DFT results

[MS-B86bl] monoclinic CaBiS2Br [C2/m]: E_form = -1.18 eV per atom
[r2SCAN] monoclinic AuP2 [P2_1/c]: E_form = -0.06 eV per atom